First-principles data

Re on W's site next to a vacancy of Se in 2H-WSe2 (P63/mmc) (2H polytype, at the measured lattice, charge +1) was studied in r²SCAN (remark: such values missed their lab check, which had only other elements), where its initial-state chemical shift of the W 4f binding energy with respect to the defect-free host, averaged over 2 atoms located 2.5 Å from the center of the defect equals 0.56 eV, its initial-state chemical shift of the Se 3d binding energy with respect to the defect-free host, averaged over 2 atoms located 2.6 Å from the center of the defect equals 0.57 eV, its Se 3d initial-state CLS (binding-energy scale, perfect-crystal reference) of one atom at a distance of 2.7 Å from the defect centre equals 0.51 eV, its initial-state chemical shift of the Se 3d binding energy with respect to the defect-free host, averaged over 2 atoms located 3.4 Å from the center of the defect equals 0.38 eV, its initial-state chemical shift of the W 4f binding energy with respect to the defect-free host, averaged over 2 atoms located 3.5 Å from the center of the defect equals 0.47 eV and its initial-state chemical shift of the Se 3d binding energy with respect to the defect-free host, averaged over 2 atoms located 3.5 Å from the center of the defect equals 0.68 eV.